Simulation summary

1. NiAl [Pm$\bar{3}$m], H atoms randomly occupying interstitial sites, 6.1 per 100 lattice sites: DFT-PBEsol shortest H–H distance 2.34 Å, smallest separation between any hydrogen atom and its nearest aluminum neighbour 1.90 Å, smallest separation between any hydrogen atom and its nearest nickel neighbour 1.52 Å, shortest Al–Al distance 2.77 Å, smallest separation between any aluminum atom and its nearest nickel neighbour 2.39 Å, shortest Ni–Ni distance 2.56 Å
2. Ti [P6$_3$/mmc], H atoms randomly occupying interstitial sites, 3.1 per 100 lattice sites: DFT-PBEsol shortest H–H distance 2.89 Å, smallest separation between any hydrogen atom and its nearest titanium neighbour 2.04 Å, shortest Ti–Ti distance 2.81 Å
3. TiSi$_2$ [Fddd], H atoms randomly occupying interstitial sites, 11.9 per 100 lattice sites: DFT-PBEsol shortest H–H distance 2.36 Å, smallest separation between any hydrogen atom and its nearest titanium neighbour 1.80 Å, smallest separation between any hydrogen atom and its nearest silicon neighbour 1.68 Å, shortest Ti–Ti distance 3.14 Å, smallest separation between any titanium atom and its nearest silicon neighbour 2.47 Å, shortest Si–Si distance 2.41 Å
4. CoSi [P213], randomly placed interstitial H atoms, 6.2 per 100 lattice sites: DFT-PBEsol shortest H–H distance 2.85 Å, smallest separation between any hydrogen atom and its nearest cobalt neighbour 1.64 Å, smallest separation between any hydrogen atom and its nearest silicon neighbour 2.05 Å, shortest Co–Co distance 2.68 Å, smallest separation between any cobalt atom and its nearest silicon neighbour 2.27 Å, shortest Si–Si distance 2.58 Å